Al2PSb (C2/m) was studied in LDA (VWN), where its calculated E_g equals 0.0 eV.